First-principles data

| Formula | Space group | Theory | Remark | Result |
|---|---|---|---|---|
| tetragonal ordered MgS₀.₂Te₀.₈ | I-4m2 | PET-MAD-S 1.6+D3(BJ) (machine-learned potential) | - | elastic tensor component C44 19.66 GPa; VRH Poisson's ratio 0.341; isotropic aggregate VP 4.024 km s⁻¹; polycrystalline shear wave velocity 1.978 km s⁻¹; Debye characteristic temperature from elastic data 211.4 K |
| trigonal CdI₆InRb | P312 | MACE-MPA-0+D3(BJ) (machine-learned potential) | doubtful: it relaxed to a cell whose proportions differ from the given one's by over 8% | elastic tensor component C44 5.25 GPa; highest Γ-point phonon frequency of the simulation cell 136.3 cm^-1; VRH Poisson's ratio 0.381; isotropic aggregate VP 2.006 km s⁻¹; polycrystalline shear wave velocity 0.879 km s⁻¹; Debye characteristic temperature from elastic data 84.49 K |
| Zr4TaC4 | I4/m | SevenNet-0 (machine-learned potential) | - | elastic tensor component C44 59.29 GPa; VRH Poisson's ratio 0.305; isotropic aggregate VP 6.456 km s⁻¹; polycrystalline shear wave velocity 3.418 km s⁻¹; Debye characteristic temperature from elastic data 470.1 K |
| tetragonal HfMo₄Ta₅ | P4/mmm | SevenNet-l3i5 (machine-learned potential) | - | elastic tensor component C44 39.82 GPa; VRH Poisson's ratio 0.405; isotropic aggregate VP 4.186 km s⁻¹; polycrystalline shear wave velocity 1.670 km s⁻¹; Debye characteristic temperature from elastic data 216.6 K |